Calculations on Ta substituting for Nb in NaNbO3 in R3c (1 in 8) with r2SCAN meta-GGA (remark: doubtful: it includes the strain energy of another functional's geometry) yield a substitution energy of -1.37 eV.
Calculations on AlGaMgO₄ in R3m, #160 with DFT (PBE) yield an a of 3.174 Å and a unit-cell edge length c of 25.60 Å.
Calculations on a neutral vacant silver site in AgCuAl₂O₄ in P-6m2, #187 (32-atom supercell, elemental reference states) with PBE+D3 (remark: doubtful: it includes the strain energy of another functional's geometry) yield a formation energy of 1.04 eV.
Experiment gives the (001) surface of Au (Fm-3m) a work function of 5.47 eV (fcc, single crystal, (001) face). With DFT (PBEsol), we obtain for the (001) face of Au (gold) in Fm-3m, #225 (16.3 Å thick layer) a vacuum work function of 5.23 eV.
With SevenNet-0 (machine-learned potential), we obtain for a sulfur dopant on a nitrogen site (site 4 of 4) in α-trisilicon tetranitride (sublattice concentration 1/16) a substitution energy of 2.46 eV.
Calculations on the (100) face of NaYZnN₂ in I4mm, #107 (3.5 Å thick layer) with DFT (PBE) yield an E_surf of 0.75 J/m^2.
Calculations on the (11-20) face of layered lithium niobite (4.3 Å thick layer) with r²SCAN+D3(BJ)-ATM yield an E_vac − E_VBM of 2.97 eV.
Calculations on Si₂GeC in P6₃mc, #186 with SevenNet-0 (machine-learned potential) (remark: doubtful: it relaxed to a cell whose proportions differ from the given one's by over 8%) yield an enthalpy of mixing ΔH_mix from the P63mc end members SiC and SiGe of 379.3 meV atom⁻¹.
Calculations on a neutral Hf-on-Pb antisite (site 1 of 2) in Pb2HfZrO6 in R3m (30-atom cell, from the pure elements) with DFT (PBEsol) (remark: doubtful) yield a formation energy of 0.56 eV.
With DFT (PBE), we obtain for K4ZnCd3O6 in P1 (remark: doubtful: it includes the strain energy of another functional's geometry) an enthalpy of mixing ΔH_mix from the P21/c end members K₂Cd₂O₃ and K₂Zn₂O₃ of 2.161 meV atom⁻¹.
With r²SCAN+D4, we obtain for a neutral vacant sulfur site (next to 3 Cd and 1 Zn) in CdZn₃S₂Se₂ in Cm, #8 ((11-20) biaxial strain ε = +2.4% (indexed on the ordered crystal's axes), 32 atoms per cell, elemental reference states) (remark: doubtful: it includes the strain energy of another functional's geometry) a formation energy of 3.03 eV.
With DFT (PBE), we obtain for HfZrC₂ in P4/nmm, #129 a DOS near E_F (about ±0.2 eV) of 0.143 states/eV per atom.
Calculations on Te substituting for Cl in Cs2AgYCl6 in I4/mmm (1 in 18) with DFT (PBEsol) yield a substitution energy of 3.18 eV.
With DFT (PBE), we obtain for the (10-10) face of Hf₃As₂S₃ in P-62m, #189 (18.6 Å thick layer) a calculated energy band gap of 0.00 eV.
With PBE+D3(BJ), we obtain for the (11-20) face of Ga₂AsSb in P3m1, #156 (10.6 Å thick layer) (remark: doubtful: it includes the strain energy of another functional's geometry) an E_surf of 0.58 J/m^2.
With DFT (PBEsol), we obtain for the (100) face of low-temperature Ni₃Sn₂ (3.5 Å thick layer) a DOS near E_F (about ±0.2 eV) of 0.769 states/eV per atom.
With DFT (PBE), we obtain for a silver dopant on a cadmium site in Lu₂CdS₄ in I4₁/amd, #141 (sublattice concentration 1/4) an a of 7.824 Å, a unit-cell edge length c of 11.15 Å, a mean distance between the dopant and its 4 nearest neighbours of 2.561 Å and a change in cell volume per atom of -0.552 %.
Calculations on Ag substituting for Cu in CdCuF4 in I4/mcm (1 in 4) with r²SCAN+rVV10 (remark: doubtful: it includes the strain energy of another functional's geometry) yield a substitution energy of 1.79 eV.
Calculations on Cd substituting for In in TlInP2 in Cm (under -2% of biaxial strain in the (11-20) plane ({110} on the underlying cubic axes), 1 in 9) with DFT (PBE) yield a substitution energy of 0.84 eV.
Calculations on Ti₂TaNbSi₈ in C222, #21 with DFT (PBE) yield a DOS near E_F (about ±0.4 eV) of 0.278 states/eV per atom.
With MACE-MPA-0 (machine-learned potential), we obtain for Ba₄Sc₂TaNbO₁₂ in I4/mmm, #139 an atomic volume of 14.5 Å3/atom.
With Stillinger-Weber (force field), we obtain for Hg₂SeS in P-4m2, #115 an enthalpy of mixing ΔH_mix from the F-43m end members HgS and HgSe of 3.658 meV atom⁻¹.
With DFT-LDA, we obtain for Li₂TaNbO₆ in C2, #5 (remark: doubtful: it includes the strain energy of another functional's geometry) a heat of formation of -2.94 eV per atom.
Calculations on the (001) face of Sr₂MnO₄ in I4/mmm, #139 (12.5 Å thick layer) with DFT (PBE) (remark: not the ground state; doubtful) yield a DOS near E_F (about ±0.2 eV) of 0.080 states/eV per atom and a spin polarization ratio near the Fermi energy of 99.86 %.